We ran DFT-PBEsol on Mg2SiS4 in Fd-3m (remark: without LO-TO splitting) and found that its highest optical phonon frequency at Γ is 466 cm-1.
We ran DFT-PBEsol on antifluorite Li2S (-1.2% biaxial strain in the (111) plane) and found that its orientationally averaged effective hole mass (harmonic average) is 0.698 m0, its Hill shear modulus is 34.58 GPa, its aggregate Young's modulus Y (VRH) is 82.66 GPa, its strain energy E_s is 1.367 meV per atom and its mean in-plane normal stress in the tension-positive convention is -1.243 GPa.